Simulation summary

Calculations on the reaction TaH2* + H* → TaH* + H2* on Si-terminated TaSi2(10-12) with rev-vdW-DF2 yield a Ta-H distance in the transition state (breaking bond) of 2.34 Å, a H-H distance in the transition state (forming bond) of 1.08 Å, a magnitude of the transition state's imaginary frequency (rigid slab) of 779 cm-1, a net Bader charge on the adsorbate in the transition state of 0.19 e and a zero-point correction to the forward barrier of -0.11 eV.